IrCuAl2 (Cmme, orthorhombic) was studied in rev-vdW-DF2, where its average DOS within approximately ±0.2 eV of the Fermi level equals 0.084 states/eV per atom.